Calculated properties

We ran hybrid DFT (HSE06) on interstitial hydrogen neighboring interstitial hydrogen in monoclinic HfO2 (charge +1, spin 1/2, about C1 symmetry, nucleus: Hf with 7 O at 2.03 to 2.28 Å, 3.55 Å from the atom with the most spin) (remark: hardly checked against measurements for such a metal; this charge is never the stable one; the orbital term is left out, and may be large; the isotropic part lacks core polarization) and found that its hafnium-177 hyperfine interaction tensor eigenvalue closest to zero is 11.2 MHz, its ¹⁷⁷Hf HFC principal value A_ii (second largest in magnitude) is 12.2 MHz and its largest-magnitude principal value of the ¹⁷⁷Hf hyperfine tensor is 12.4 MHz.